reaction Ir(cod)(Cp)* → Ir(cyclo[CCHCHCHCH])(cod)* + H* on Ir(211) precovered with 5.5 H per nm², 1.82 nm² cell, cod: 1,5-cyclooctadiene by r2SCAN+rVV10//rev-vdW-DF2 (remark: the same calculation in rev-vdW-DF2 missed its lab check on clean surfaces' barriers; an adsorbate's ring lies on the surface, and has nearly left its metal; the barrier may be far too high, as the path may not begin at the reactant's lowest pose) -> activation barrier from the adsorbed reactant 0.47 eV